r2SCAN+D3(BJ) predicts that BaSe₃ (Aea2, no. 41) has a hole effective mass (harmonic mean over directions) of 0.675 m0.
DFT-r2SCAN gives Au₄S₆SiSn (Cm, no. 8) a hole effective mass (harmonic mean over directions) of 0.711 m0.
TASK gives MgSeTe₄Zn₄ (Imm2, no. 44) a hole effective mass (harmonic mean over directions) of 0.371 m0.
DFT-r2SCAN gives Ba₃O₈SrZn₄ (Pm, no. 6) (remark: doubtful) a hole effective mass (harmonic mean over directions) of 1.733 m0.
DFT-PBEsol predicts that H₂In₂O₂SSe (Pm, no. 6) (remark: doubtful) has a hole effective mass (harmonic mean over directions) of 0.447 m0.
DFT-r2SCAN gives InGa5AlSb7 (R3m) (remark: doubtful: the gap is so narrow that the bands may be inverted) a hole effective mass (harmonic mean over directions) of 0.074 m0.
DFT-r2SCAN gives AlHNNa (P6₃mc, no. 186) a hole effective mass (harmonic mean over directions) of 1.333 m0.
rMS-RPBEl gives AgOScSe (P4/nmm, no. 129) (remark: doubtful) a hole effective mass (harmonic mean over directions) of 0.583 m0.
DFT-PBEsol predicts that CsSe₃Si (P1̄, no. 2) has a hole effective mass (harmonic mean over directions) of 1.148 m0, a Hill-averaged shear modulus GH of 6.32 GPa, a Young's modulus (Voigt–Reuss–Hill average) of 16.57 GPa, a polycrystalline Poisson's ratio ν (Hill average) of 0.311 and a vL (polycrystal) of 2.346 km s⁻¹.
r2SCAN-L predicts that Ca3At2I4 (P-1) has a hole effective mass (harmonic mean over directions) of 0.888 m0.
rVV10 predicts that Lu3ScC2F4 (Cm) (remark: doubtful) has a hole effective mass (harmonic mean over directions) of 0.855 m0.
DFT-r2SCAN predicts that Cd₂Hg₂SSe₂Te (P1, no. 1) (remark: doubtful: the gap is so narrow that the bands may be inverted) has a hole effective mass (harmonic mean over directions) of 0.093 m0.
DFT-r2SCAN predicts that Al₂BeP₄Si (I4̄2m, no. 121) has a hole effective mass (harmonic mean over directions) of 0.354 m0.
DFT-PBEsol predicts that Au₂S₂Se₂SiZn (C2, no. 5) has a hole effective mass (harmonic mean over directions) of 0.464 m0.
TASK predicts that AgF₆Ta (R3̄m, no. 166) (remark: doubtful) has a hole effective mass (harmonic mean over directions) of 5.311 m0.
AK13 gives RbNaZnO2 (C2/m) (remark: doubtful) a hole effective mass (harmonic mean over directions) of 1.779 m0.
DFT (LDA) predicts that AlGa4N3O3 (Pmm2) (remark: doubtful) has a hole effective mass (harmonic mean over directions) of 1.952 m0.
DFT-r2SCAN gives PbSiTeO6 (P312) a hole effective mass (harmonic mean over directions) of 0.651 m0.
DFT (LDA) predicts that Ag₂GePbS₂Se₂ (C2, no. 5) has a hole effective mass (harmonic mean over directions) of 0.590 m0.
DFT-PBEsol predicts that stannite Ag₂GeS₄Zn has a hole effective mass (harmonic mean over directions) of 0.242 m0, a Hill-averaged shear modulus GH of 21.83 GPa, a Young's modulus (Voigt–Reuss–Hill average) of 59.34 GPa, an elastic stiffness constant C11 of 82.78 GPa, an elastic stiffness constant C12 of 59.16 GPa and an elastic stiffness constant C13 of 62.78 GPa.
r2SCAN+rVV10 gives AgBaNaPbSe₄ (I4̄, no. 82) a hole effective mass (harmonic mean over directions) of 1.208 m0.
DFT-r2SCAN gives RbKBi2F8 (C2/m) (remark: doubtful) a hole effective mass (harmonic mean over directions) of 3.548 m0.
DFT-PBEsol gives As₃BaMg₂PSr₃ (Cm, no. 8) a hole effective mass (harmonic mean over directions) of 0.403 m0, a maximum zone-centre vibrational frequency of the computational cell of 296.1 cm^-1 and a ΔH_mix relative to BaSr₃Mg₂As₄ (Cm) and BaSr₃Mg₂P₄ (Cm) of -3.020 meV/atom.
DFT-PBEsol predicts that Cu2ScAlS3Se (P1) (remark: doubtful) has a hole effective mass (harmonic mean over directions) of 1.001 m0.
MGGAC predicts that GaKO₂ (P3̄m1, no. 164) (remark: doubtful) has a hole effective mass (harmonic mean over directions) of 1.355 m0.
DFT-PBEsol predicts that F₄In₃K (Pm, no. 6) has a hole effective mass (harmonic mean over directions) of 0.862 m0 and a maximum zone-centre vibrational frequency of the computational cell of 247.6 cm^-1.
DFT-r2SCAN gives CdGeLi₂Se₂Te₂ (Fmm2, no. 42) (remark: doubtful) a hole effective mass (harmonic mean over directions) of 0.732 m0.
BEEF-vdW predicts that AgAlP2Se5S (P1) has a hole effective mass (harmonic mean over directions) of 0.933 m0.
AM05 gives CaO₈TeZr₂ (Cmmm, no. 65) a hole effective mass (harmonic mean over directions) of 2.325 m0.
BLYP predicts that SrCaAlTaO6 (F-43m) (remark: doubtful) has a hole effective mass (harmonic mean over directions) of 1.167 m0.
BEEF-vdW predicts that AuCaTe₃Y (Cmcm, no. 63) has a hole effective mass (harmonic mean over directions) of 0.302 m0.
DFT (LDA) gives half-Heusler HfPtGe (F-43m) a hole effective mass (harmonic mean over directions) of 0.300 m0.